crystal & system & method & spin population summed over all O atoms [electrons] & spin population summed over all Y atoms [electrons] & spin population summed over all Zr atoms [electrons] \\
\hline
monoclinic zirconia & vacancy–Y complex (V$_{O}$–Y$_{Zr}$), charge 0, spin 1/2, on the O site with 3 Zr at a mean 2.09 Å, about C1 symmetry & DFT-HSE06 & 0.30 & 0.14 & 0.56 \\